Computed values

When tetragonal CaPt2B2C (I4/mmm) is calculated with AM05, the density of states within about 0.2 eV of the Fermi level is 0.148 states/eV per atom. When hexagonal Co3Si (P63/mmc) (+2.4% [0001] uniaxial strain) is calculated with DFT-PBEsol, the density of states within about 0.2 eV of the Fermi level is 1.147 states/eV per atom, the energy relative to the unstrained cell is 7.814 meV/atom and the uniaxial stress, positive in tension is 10.19 GPa. When monoclinic LiPbBr3 (P21/m) is calculated with DFT-PBEsol, the bulk modulus is 10 GPa. When Cs2POF5 (I4mm) is calculated with DFT (LDA), the formation energy is -2.87 eV/atom. When monoclinic SrV2O6 (C2/m) is calculated with CHGNet 0.3.0+D3(BJ) (machine-learned potential), the bulk modulus is 61 GPa. When orthorhombic CaLaGaSi (Amm2) is calculated with DFT-PBEsol, the resistivity at 300 K is 56.7 μΩ cm. When rhombohedral InGa2BP4 (R3m) is calculated with GFN1-xTB (tight binding), the lowest optical phonon at the zone centre (negative if imaginary) is 43.78 cm⁻¹. We ran DFT-HSE06 on GaAl3P2Bi2 (R3m) (-0.75% biaxial strain in the (0001) plane) and found that its calculated band gap is 0.00 eV.